Computed values

Q: What does DFT (PBEsol) give for ZrTiO4 (Cm) (+3% biaxial strain in the (001) plane)?
A: The hole conductivity effective mass (directional harmonic mean) is 1.491 m₀, the energy relative to the unstrained structure is 15.62 meV/atom and the mean biaxial stress (tension positive) is 6.366 GPa.